Computed values

r²SCAN predicts that Al2PI3 (I-42d) has a mean atomic volume of 33 Å³/atom.
HSE06 gives RbKSe2 (P-62m) a theoretical E_gap of 1.9 eV.
r²SCAN gives Se5S (C2, No. 5) a crystallographic density Dx of 4.09 g/cm³, an energy relative to competing phases of 18 meV/atom and a cohesive energy per atom of 2.58 eV atom⁻¹.
r²SCAN+rVV10 gives SnV2Br6 (P-1, No. 2) a magnetic moment of 0.0 μB/atom.
rev-vdW-DF2 gives MoTeSe (R3m, No. 160) a mean atomic volume of 23 Å³/atom.
r²SCAN predicts that tetracalcium trialuminate (Ca4Al6O13) (I-43m, No. 217) has a formation energy per atom of -3.3 eV atom⁻¹.
r²SCAN gives Sr6Cd2As2S5 (R-3m, No. 166) a bulk modulus B of 52 GPa.
r²SCAN predicts that Cu2Fe3S10 (P1, No. 1) has a mean atomic volume of 14 Å³/atom.